| formula | case | method | remark | core-level C 1s binding energy (from the vacuum level of the adsorbate-free surface, calibrated to one measured line) [eV] |
|---|---|---|---|---|
| α-cristobalite SiO2(101) with 4.9 single silanols per nm² | C atom (in C9H24HfN3O3; bonded to 3 H and N; one of 3 alike) of the adsorbed product of the step O-Hf(NEtMe)3* + O3 → O-Hf(NEtMe)2(NMeCHMe-OOOH)* (earlier: Hf(NEtMe)4 binds at O-H and loses NEtMe as HNEtMe), coverage 0.61 per nm² | PBEsol ΔSCF on r2SCAN+rVV10 geometries | its lab check passed, but had no case like this; the product may have lower forms | 290.76 |